First-principles data

[r2SCAN with semicore states] a-In–Ga–Zn–O with cation ratio In:Ga:Zn = 3:1:1, In atom (bonded to 6 O at 2.09 to 2.34 Å), defect-free quenched configuration #6 (remark: such values missed their lab check, which had only other elements; a learned potential made the glass; the sign means little, as η is near 1): C_Q(¹¹⁵In) = 173 MHz